Simulation summary

Formula & Space group & Case & Functional & Remark & Result \\
\hline
magnesium monoxide (MgO) & - & Ti atom occupying a Mg lattice site neighboring a Ga atom occupying a Mg lattice site, charge -1, spin 1, about C2v symmetry, nucleus: Ti with 6 O at 2.16 to 2.28 Å, part of the defect and with the most spin & HSE06 & transition-metal guests' couplings missed their lab check; much of the isotropic part may be the PAW potential's error; the orbital term is left out, and may be large & A_iso(⁴⁷Ti) 36.3 MHz \\
anatase titanium(IV) oxide & I4₁/amd, #141 & Bi atom occupying a Ti lattice site, charge 0, spin 1/2, about D2d symmetry, nucleus: Ti with 6 O at 1.88 to 1.99 Å, 6.19 Å from the atom with the most spin, mean of 4 alike & HSE06 & this charge is never the stable one & A_iso(⁴⁷Ti) -1.82 MHz; dipolar hyperfine constant T for ⁴⁷Ti (A∥ = a_iso + 2T) -0.18 MHz; ⁴⁷Ti quadrupolar coupling constant -10.5 MHz; asymmetry parameter η 0.41; ∫(ρ↑ − ρ↓) dV over the atom's Voronoi cell 0.002 electrons; p-orbital spin population in the atom's PAW sphere 0.001 electrons \\
zircon-type hafnium(IV) silicate & - & Ti atom occupying a Hf lattice site neighboring a P atom occupying a Si lattice site, charge -2, spin 1/2, about C1 symmetry, nucleus: Ti with 7 O at 2.05 to 2.55 Å, part of the defect and with the most spin & PBEsol on HSE06 geometries & transition-metal guests' couplings missed their lab check; much of the isotropic part may be the PAW potential's error; the orbital term is left out, and may be large & A_iso(⁴⁷Ti) 39.2 MHz \\
aluminium nitride (AlN) & - & Ti atom occupying an Al lattice site neighboring a S atom occupying a N lattice site, charge +1, spin 1/2, about Cs symmetry, nucleus: Ti with 4 N at 1.91 to 2.38 Å and 1 S at 2.36 Å, part of the defect and with the most spin & HSE06 & transition-metal guests' couplings missed their lab check; much of the isotropic part may be the PAW potential's error; the orbital term is left out, and may be large & A_iso(⁴⁷Ti) 38.5 MHz \\
tetragonal SrTiO3 & I4/mcm & Pd on Ti's site, charge -1, spin 1/2, about C1 symmetry, nucleus: Ti with 6 O at 1.80 to 2.06 Å, 3.91 Å from the atom with the most spin & PBEsol on HSE06 geometries & hardly checked against measurements for such a metal; some of the distortion may be the host's own & A_iso(⁴⁷Ti) -10.2 MHz; dipolar hyperfine constant T for ⁴⁷Ti (A∥ = a_iso + 2T) -1.94 MHz \\
monoclinic ZrO2 & P21/c & N on O's site next to Ti on Zr's site, charge 0, spin 1/2, on the O site with 3 Zr at a mean 2.09 Å, about C1 symmetry, nucleus: Ti with 6 O at 1.86 to 2.35 Å and 1 N at 1.96 Å, part of the defect, 1.96 Å from the atom with the most spin & r2SCAN on HSE06 geometries & transition-metal guests' couplings missed their lab check; this charge is never the stable one; much of the isotropic part may be the PAW potential's error; the orbital term is left out, and may be large; in a test radical the isotropic part was over 25% off the all-electron value & A_iso(⁴⁷Ti) 7.19 MHz \\
4H-SiC & P63mc & O on C's site next to Ti on Si's site, 4H polytype, charge -1, spin 1/2, on the hexagonal site of C and the quasi-cubic site of Si, about Cs symmetry, nucleus: Ti with 1 O at 2.04 Å, 3 C at 2.07 to 2.30 Å and 1 Si at 2.61 Å, part of the defect and with the most spin & PBEsol on HSE06 geometries & transition-metal guests' couplings missed their lab check; much of the isotropic part may be the PAW potential's error; the orbital term is left out, and may be large & A_iso(⁴⁷Ti) 14.6 MHz \\
BN & F-43m & Ti on B's site, charge 0, spin 1/2, about D2d symmetry, nucleus: Ti with 4 N at 1.85 Å, part of the defect and with the most spin & DD-PBE0 on HSE06 geometries & transition-metal guests' couplings missed their lab check; much of the isotropic part may be the PAW potential's error; the orbital term is left out, and may be large & A_iso(⁴⁷Ti) 32.5 MHz \\